According to rev-vdW-DF2, a neutral W antisite on the Se site (site 7 of 7) in NbW3SSe7 in No. 156 (periodic cell with 36 atoms) has a mean outward displacement of first-shell atoms from the defect site of -0.301 Å and a maximum atomic displacement in the host lattice of 0.333 Å. According to PBEsol, a neutral Al-on-Sb antisite in AlSb in P3m1 (under +0.8% of biaxial strain in the (0001) plane, 36-atom cell) has a mean outward displacement of first-shell atoms from the defect site of -0.078 Å and a maximum atomic displacement in the host lattice of 0.096 Å. According to PBE, a neutral As vacancy (site 3 of 3) in InGaPAs in No. 156 (periodic cell with 36 atoms) has a mean outward displacement of first-shell atoms from the defect site of -0.214 Å and a maximum atomic displacement in the host lattice of 0.442 Å. According to r2SCAN, a neutral Si vacancy (site 6 of 7) in SnGe4Si7 in P1 (24-atom cell) has a mean outward displacement of first-shell atoms from the defect site of -0.438 Å and a maximum atomic displacement in the host lattice of 1.852 Å. At the PBE level, a neutral Ti vacancy in ZrTiO4 in No. 26 (periodic cell with 24 atoms) shows a mean outward displacement of first-shell atoms from the defect site of 0.374 Å and a maximum atomic displacement in the host lattice of 1.141 Å. According to r2SCAN, a neutral S vacancy in PbSnSTe in No. 160 (periodic cell with 28 atoms) has a mean outward displacement of first-shell atoms from the defect site of -0.060 Å and a maximum atomic displacement in the host lattice of 0.090 Å. According to r2SCAN, a neutral Al antisite on the Ni site in PtNiCuAl3 in No. 99 (periodic cell with 24 atoms) (remark: doubtful: the result may have an error that comes from the set-up or the analysis) has a mean outward displacement of first-shell atoms from the defect site of 0.043 Å. According to PBE, a neutral Ge vacancy (site 1 of 2) in CdZnGe2O6 in No. 146 (periodic cell with 40 atoms) has a mean outward displacement of first-shell atoms from the defect site of 0.349 Å and a maximum atomic displacement in the host lattice of 0.532 Å.